{"formula": "CaIn", "sg": "I4/mmm, no. 139", "xc": "r2SCAN meta-GGA", "ħω_max [meV]": 25}
{"formula": "BaIr2P2", "sg": "I4/mmm", "xc": "r2SCAN meta-GGA", "ħω_max [meV]": 54}
{"formula": "La3Pd4Si4", "sg": "Immm, no. 71", "xc": "r2SCAN meta-GGA", "ħω_max [meV]": 46}
{"formula": "Y2Cu2In", "sg": "P4/mbm, no. 127", "xc": "r2SCAN meta-GGA", "ħω_max [meV]": 24}
{"formula": "Nb4NiSi", "sg": "P4/mcc, no. 124", "xc": "r2SCAN meta-GGA", "ħω_max [meV]": 55}
{"formula": "ZrIrSi", "sg": "Pnma, no. 62", "xc": "PBEsol + spin-orbit coupling", "ħω_max [meV]": 52}
{"formula": "LaPtAuGa2", "sg": "P4/nmm", "xc": "PBEsol + spin-orbit coupling", "ħω_max [meV]": 28}
{"formula": "ordered TiGe1.5Si0.5", "sg": "Pmma, no. 51", "xc": "r2SCAN meta-GGA", "ħω_max [meV]": 42}